- Al1 Cd2 Cs2 In1 Te6 (space group #15): r2SCAN magnetic moment per atom 0.00 μ_B/atom
- Ge1 O6 Te1 Zn1 (space group #150): r2SCAN heat of formation -1.40 eV atom⁻¹